First-principles data

NiZr$_{2}$S$_{4}$ (Cm, no. 8) was studied in GAM, where its calculated energy separation between the highest filled and lowest empty states equals 0.103 eV. Within r2SCAN+rVV10, Ag6Cu5Al (Amm2) is found to have a DOS near E$_{F}$ (about ±0.4 eV) of 0.299 states/eV per atom. Within HSE06, the (010) surface of Cs2Li3At5 (C2/m) (9.6 Å film) is found to have a calculated direct band gap of 3.891 eV. CsK2CdF5 (Immm) was studied in r2SCAN, where its formation energy from the elements equals -2.82 eV/atom.